DFT results

Formula, Symmetry, Case, Functional, Remark, Result
BaMgAu, P4/nmm, -, r²SCAN, -, bulk modulus 17 GPa
Cu₅Ir, Amm2, -, PET-OMat-S (machine-learned potential), -, lowest optical phonon frequency at Γ (imaginary shown as negative) 71.11 cm-1
Zr₄Ir₂Co, R3̄m, +2% biaxial strain in the (0001) plane, r²SCAN, -, net magnetization 0.18 μB/atom
Mg2YSbO6, R3, -, r²SCAN, -, average electron effective mass 0.46 m_e
AuInS₂, P4₂/m, -, HSE, doubtful: two programs disagree under PBEsol, lattice constant a 6.330 Å
Co₃Pt₄Cu, P4/mmm, -, r2SCAN+rVV10, -, formation energy from the elements -0.16 eV per atom
ordered ScTa₀.₅Nb₀.₅O₄, Pnc2, -1.2% biaxial strain in the (001) plane, GGA-PBEsol, -, average electron effective mass 1.71 m_e
Bi₃AlO, Pm3̄m, -, mBEEF, -, atomic volume 23.5 Å^3/atom
Zr₄AgIn₃, P4/mmm, -, r²SCAN, -, volumetric mass density 7.938 g/cm3; mean NN distance 3.084 Å; lattice constant a 3.139 Å; unit-cell edge length c 17.35 Å; average distance from the Ag site to its 12 nearest neighbors 3.052 Å
Sr₃Ta₂TiO₉, P3̄m1, -1.6% uniaxial strain along [11-20], HSE, -, atomic volume 12.6 Å^3/atom
CoNi₃PbGe, P3m1, -, MACE-MPA-0 (machine-learned potential), -, atomic volume 14.0 Å^3/atom
VCr2, P21/m, -, r²SCAN, -, volumetric mass density 7.262 g/cm3; mean NN distance 2.414 Å; lattice constant a 2.493 Å; unit-cell edge length b 4.059 Å; unit-cell edge length c 7.004 Å; β (conventional cell) 90.28 °
Sc₂MnNi₃, Cmmm, +1.6% uniaxial strain along [001], MGGAC, -, density of states within about 0.2 eV of the Fermi energy 0.623 states/eV per atom; spin polarisation in the vicinity of the Fermi level -20.69 %; largest local spin magnetic moment μ_spin 3.865 μ_B
PtAu3Cu2Al10, Amm2, -, r²SCAN, -, atomic volume 15.5 Å^3/atom
GaB2NSb2, P3m1, -, GGA-PBEsol, -, C33 245.0 GPa; C44 56.56 GPa; ν (Hill average) 0.231; longitudinal wave velocity of the polycrystalline aggregate 5.672 km/s; transverse wave speed c_T in a polycrystalline solid 3.357 km/s; θ_D from the mean sound velocity 438.9 K
Sr2NbIrO6, Fm-3m, -, SevenNet-l3i5 (machine-learned potential), -, formation energy from the elements -2.28 eV per atom
Nb₄GaC₂P, P6̄m2, at 3 GPa, r²SCAN, -, atomic volume 13.9 Å^3/atom
TiMo₃W₂PtIr, Pm, -, HSE, -, calculated E_gap 0.00 eV
Sc₂IrCrO₈, Cmmm, -, r²SCAN, -, net magnetization 0.25 μB/atom
NaBaTiBiO₆, F4̄3m, +1% biaxial strain in the (001) plane, SCAN+rVV10, -, total energy per atom referenced to zero strain 2.519 meV per atom; mean biaxial stress (tension positive) 3.373 GPa
TaPt₅, P6̄2m, -, PET-OMAD-S (machine-learned potential), -, atomic volume 15.2 Å^3/atom
ordered YP₀.₂₅As₀.₂₅Sb₀.₅, P2/m, -, r2SCAN-L, doubtful: it includes the strain energy of another functional's geometry, formation energy from the elements -1.51 eV per atom
ordered SrPt₂Sn₀.₅Ge₀.₅Si, P4̄m2, at 16 GPa, TPSS, -, density of states within about 0.2 eV of the Fermi energy 0.397 states/eV per atom
Rh₅Al₃, Cmmm, -, HSE, -, calculated E_gap 0.00 eV